DFT (r2SCAN) run on Si in Fd-3m, W interstitial at the 90° Shockley partial dislocation, Burgers vector 1/6⟨112⟩, line along ⟨110⟩, glide plane (111), core structure: glide set, with the single-period reconstruction, one defect per 15.4 Å of line (remark: not checked against measurements) finished: ε(+1/0) − E_VBM in the bulk = 0.12 eV